First-principles data

r2SCAN+rVV10 gives HfCl4 adsorbed on a full inhibitor layer of 1-hexene (bound by BuCHCH2 → C6H11* + ½ H2; 2.7 per nm²), less one molecule per cell, on clean Cu(111) (1.48 nm² cell) (remark: not checked against measurements; the inhibitors move aside, over an unknown barrier) an adsorption energy of the intact molecule, negative when bound of -1.59 eV.
optB88-vdW//r2SCAN+rVV10 predicts that dicarbonyl(methylcyclopentadienyl)(nitrosyl)molybdenum adsorbed on a full inhibitor layer of aniline (bound by aniline → C6H6N* + ½ H2; 2.7 per nm²) on clean W(110) (1.48 nm² cell) (remark: not checked against measurements) has an adsorption energy of the intact molecule, negative when bound of -0.98 eV.
HSE06-D3(BJ)//r2SCAN+rVV10 gives dicarbonyl(cyclopentadienyl)cobalt adsorbed on a full inhibitor layer of (dimethylamino)trimethylsilane (bound by SiMe3(NMe2) + H* → SiC3H9* + C2H7N; 2.8 per nm²), less one molecule per cell, on amorphous SiO₂ film surface with an areal OH density of 4.1/nm² (1.45 nm² cell) (remark: not checked against measurements; one patch of a glass that a learned potential made; the slab has a lower form) an adsorption energy of the intact molecule, negative when bound of -0.68 eV.
rev-vdW-DF2//r2SCAN+rVV10 predicts that (cyclopentadienyl)tris(dimethylamido)zirconium adsorbed on a full inhibitor layer of butanethiol (bound by BuSH + OH* → C4H9S* + H2O; 3.3 per nm²) on amorphous HfO₂ film surface with an areal OH density of 6.7/nm² (1.19 nm² cell) (remark: not checked against measurements; one patch of a glass that a learned potential made) has an adsorption energy of the intact molecule, negative when bound of -0.68 eV.
r2SCAN+rVV10 gives tetrakis(dimethylamido)hafnium adsorbed on a full inhibitor layer of 3-hexyne (bound by hexyne + H* → C6H11*; 3.1 per nm²), less one molecule per cell, on TiN(111) covered by a complete O layer continuing the N sublattice, with H on one third of the O atoms (1.62 nm² cell) (remark: not checked against measurements) an adsorption energy of the intact molecule, negative when bound of -0.61 eV.
rev-vdW-DF2//r2SCAN+rVV10 predicts that H2 adsorbed on a full inhibitor layer of N,N-dimethylaniline (bound by PhNMe2 → C8H10N* + ½ H2; 1.9 per nm²) on clean Ru(0001) (1.57 nm² cell) (remark: r2SCAN+rVV10 missed its lab check on layers' densities and losses) has an adsorption energy of the intact molecule, negative when bound of -0.11 eV.